Computed values

DFT-r2SCAN predicts that Cu<sub>6</sub>TaO<sub>8</sub> in I422, tetragonal has a magnitude of m<sub>s</sub>(Cu) with SOC of 0.44 Bohr magnetons.

DFT-r2SCAN predicts that Ni<sub>6</sub>Zn<sub>2</sub>CN in P4/mmm, tetragonal has an avg. Bader vol. (Ni) of 10.6 Å3, an avg. Bader vol. (Zn) of 12.2 Å3, an avg. Bader vol. (C) of 7.7 Å3 and an avg. Bader vol. (N) of 7.7 Å3.

DFT-r2SCAN predicts that La5Ru2Pt in I4/mcm has a reflectance at 450 nm of 55 %, a reflectance at 550 nm of 59 %, a reflectance at 633 nm of 61 % and a reflectance at 650 nm of 61 %.

r2SCAN+rVV10 predicts that Ca<sub>4</sub>Rh in Cmce, orthorhombic has a real part of the dielectric constant at a wavelength of 633 nm of -6.1 and an imaginary part of the relative permittivity at 633 nm of 6.1.

r2SCAN+U+rVV10 predicts that CsW3Cl9 in P-3 has a VB effective density of states at room temperature of 1.2e+20 cm^-3, a separation of the two highest valence bands in the VBM spin channel of 0.04 eV and an absolute energy difference between the majority- and minority-spin VBMs of 0.01 eV.

DFT-HSE06 predicts that Rb<sub>2</sub>BeTiSe<sub>4</sub> in Fddd, orthorhombic has a calculated band gap of 2.60 eV.

DFT-r2SCAN gives MnRh<sub>3</sub>H<sub>4</sub> in Pm-3m, cubic a number of electrons in occupied 3d states per Mn atom of 5.5, an occupied Mn 3d band centre relative to E<sub>F</sub> of -3.16 eV, a number of electrons in occupied 4d states per Rh atom of 8.4, an occupied Rh 4d band centre relative to E<sub>F</sub> of -2.79 eV, a number of electrons in occupied 1s states per H atom of 1.1 and an occupied H 1s band centre relative to E<sub>F</sub> of -7.86 eV.

r2SCAN+rVV10 gives C8H7N3O3 in Cc an effective electron mass at 21° to the ab-plane normal of 7.3 m₀ and an electron effective mass along an axis tilted 11 degrees from [10−1] of 12 m₀.

r2SCAN+rVV10 gives C26H34Br4Ru2 in P-1 a hole mass m<sub>h</sub> at 6° off the b-axis of 8.1 m₀ and a hole eff. mass (12° from bc-plane normal) of 18 m₀.

DFT-r2SCAN gives Y<sub>3</sub>Zr<sub>7</sub>Ir<sub>4</sub> in C2/m, monoclinic a N(E<sub>F</sub>) with SOC of 0.83 per eV per atom and an atomisation energy per atom including spin-orbit effects of 6.12 eV/atom.

DFT-r2SCAN predicts that Co<sub>2</sub>MnSn in Fm-3m, cubic has a Co–Mn nearest-neighbor distance of 2.58 Å and a Co–Sn nearest-neighbor distance of 2.58 Å.

r2SCAN+U predicts that SrBi<sub>4</sub>Cu<sub>3</sub>O<sub>12</sub> in Im-3, cubic has a N(E<sub>F</sub>) with SOC of 0.13 per eV per atom.